Computed values

Calculations on a tetragonal HfIr2Sc(1 1 0) slab (P4/mmm) (4.4-Å-thick slab) with PET-MAD-S 1.6 (machine-learned potential) yield a specific surface energy of 1.94 J m-2. Calculations on an In_Sn center in tetragonal Ag2Pd9Sn (P4/mmm) (sublattice concentration 1/4) with DFT (PBEsol) yield a substitutional energy of 0.25 eV. With r2SCAN+SOC, we obtain for the (001) surface of Ta6WMo5 (Immm) (20.3 Å film) a DOS within ~0.2 eV of EF of 0.716 states/eV per atom. Calculations on a neutral V_Zn center in orthorhombic In2ScZn (Cmcm) (periodic cell with 32 atoms) with hybrid DFT (HSE06) yield a DOS within ~0.4 eV of EF of 0.367 states/eV per atom. Calculations on a Se_Ru center in cubic ruthenium dioxide (Pa-3) (sublattice concentration 1/8) with r2SCAN+SOC (remark: doubtful: it includes the strain energy of another functional's geometry) yield a substitutional energy of 3.25 eV. With HISS, we obtain for a tetragonal B2NP(1 0 0) slab (P-4m2) (4.3-Å-thick slab) a computed band gap of 0.00 eV. Calculations on tetragonal Au2InPd (I-4m2) with WC yield a DOS within ~0.2 eV of EF of 0.400 states/eV per atom and an average electron speed at the Fermi level of 8.585 10⁵ m/s. With DFT (PBEsol), we obtain for a Nb_W center in monoclinic BaO6W2 (C2/m) (sublattice concentration 1/8) a DOS within ~0.4 eV of EF of 0.213 states/eV per atom.